DFT results

We ran GGA-PBEsol on AlSe in Fm-3m and found that its volume is 20 Å³/atom.
We ran OFR2 on LaNbVSi₂C in P4/mmm (1 + 1 superlattice) and found that its density of states within about 0.4 eV of the Fermi level is 0.601 states/eV per atom.
We ran GGA-PBEsol on BeHgSiGeAs4 in I-4 (1 + 1 superlattice) and found that its volume is 22 Å³/atom.
We ran r²SCAN on Ti₃Sn in Cmcm and found that its formation energy is -0.3 eV/atom.
When TiNbIr₂SiGe in P3m1 (1 + 1 superlattice) is calculated with GGA-PBEsol, the bulk modulus is 235 GPa.
We ran BEEF-vdW on CrFePt₂ in Pmm2 (remark: not the ground state) and found that its magnetic moment is 1.7 μB/atom.
When Rh₂PtTi₂Al₂ in P2₁/m (2 + 2 superlattice) is calculated with r²SCAN, the volume is 16 Å³/atom.
We ran GGA-PBEsol on IrGe in Pnma and found that its density of states within about 0.4 eV of the Fermi level is 0.528 states/eV per atom.
We ran r²SCAN on Ni₂Al in I4/mcm and found that its volume is 12 Å³/atom.
We ran GGA-PBEsol on CsRbH₂Te₂ in Pm (1 + 1 superlattice) and found that its volume is 35 Å³/atom.
When HfCu in P4/nmm is calculated with LDA (VWN), the density of states within about 0.4 eV of the Fermi level is 0.530 states/eV per atom.
When Sr₄Pt₂AuZn in P-6m2 is calculated with r2SCAN+SOC (remark: doubtful: it includes the strain energy of another functional's geometry), the formation energy is -0.6 eV/atom.
When Th₂SnPbS₆ in Pm (1 + 1 superlattice) is calculated with r²SCAN, the formation energy is -1.6 eV/atom.
We ran MACE-MPA-0 (machine-learned potential) on ZrTiPt2Ni2Cd2 in P-4m2 (1 + 1 superlattice) and found that its formation energy is -0.5 eV/atom.
We ran PET-OMAD-S (machine-learned potential) on Pb₂CdSe₃ in Immm and found that its bulk modulus is 53 GPa.
When rock-salt GaTe is calculated with HSE06, the density of states within about 0.4 eV of the Fermi level is 0.376 states/eV per atom.
We ran HSE06 on MgZrNi4 in F-43m (remark: doubtful: it includes the strain energy of another functional's geometry) and found that its formation energy is -0.3 eV/atom.
When MgZnSbN₃ in Cm (1 + 1 superlattice) is calculated with PET-OMat-S (machine-learned potential), the volume is 14 Å³/atom.
We ran SOGGA on Ni₄Si in Cmmm and found that its reflectance at 589 nm is 58.09 %, its refractive index at 589 nm is 2.428, its extinction coefficient at 589 nm is 3.379, its refractive index at 193 nm is 1.272 and its extinction coefficient at 193 nm is 1.944.
We ran GGA-PBEsol on La₂PdPtGe₄ in C2/m (2 + 2 superlattice) and found that its volume is 21 Å³/atom.
When HfTiI₅Br in Amm2 (2 + 2 superlattice) is calculated with HSE06+D3(BJ) (remark: doubtful), the magnetic moment is 0.1 μB/atom.
When GdLuO₃ in P3m1 (1 + 1 superlattice) is calculated with r²SCAN, the transverse speed of sound in a polycrystal is 2.229 km/s and the elastic Debye temperature is 313.9 K.
When YbNiPtAs2 in Cmme (1 + 1 superlattice) is calculated with HSEsol (remark: doubtful), the density of states within about 0.4 eV of the Fermi level is 0.329 states/eV per atom.
When ordered Cd₀.₅Zn₀.₅S in R3m is calculated with r²SCAN, the electron effective mass is 0.17 m_e.